DFT results

At the optB88-vdW//rev-vdW-DF2 level, H–N bond scission of NH* to H* + N* over Ru(0001) (remark: the same calculation in rev-vdW-DF2 missed its lab check) shows an E_a from the adsorbed reactant of 1.12 eV.